First-principles data

| compound | space group | system | theory | remark | result |
|---|---|---|---|---|---|
| orthorhombic PtSn4 | Ccce | (001) slab, 6.4 Å thick film | PBEsol | - | density of states within about 0.2 eV of the Fermi level 0.498 states/eV per atom |
| tetragonal CuSnO2 | P4mm | nanosheet, 2 ML | LDA | doubtful | density of states within about 0.2 eV of the Fermi level 0.368 states/eV per atom |
| Ni2Ag3 | - | thin (100)-oriented layer, ca. 8 Å thick, outermost silver exchanged for copper | PBEsol | doubtful | density of states within about 0.2 eV of the Fermi level 0.892 states/eV per atom; spin polarisation near the Fermi level -17.40 % |
| RuIr | P-3m1 | (10-11) surface, 9.1 Å film | r²SCAN | - | density of states within about 0.2 eV of the Fermi level 1.198 states/eV per atom |
| half-Heusler YAuPb | - | - | rev-vdW-DF2 | - | density of states within about 0.2 eV of the Fermi level 0.084 states/eV per atom |
| hexagonal Ni2Ge | P6_3/mmc | - | revPBE | - | density of states within about 0.2 eV of the Fermi level 0.669 states/eV per atom |
| AgPt3Au2 | C2 | (100) surface, 4.6 Å film | r²SCAN | doubtful | density of states within about 0.2 eV of the Fermi level 0.683 states/eV per atom |
| rhombohedral Mo2N | R-3m | (10-11) slab, 12.2 Å thick film | LDA | - | density of states within about 0.2 eV of the Fermi level 0.620 states/eV per atom |